Computed values

Compound & Symmetry & Method & Mixing energy relative to AlGa$_{3}$P$_{4}$ and AlGa$_{3}$As$_{4}$ in the P$\bar{4}$3m structure [meV atom⁻¹] \\
\hline
AlAs$_{2}$Ga$_{3}$P$_{2}$ & Cmm2, orthorhombic & PET-MAD-S 1.6 (machine-learned potential) & 8.861 \\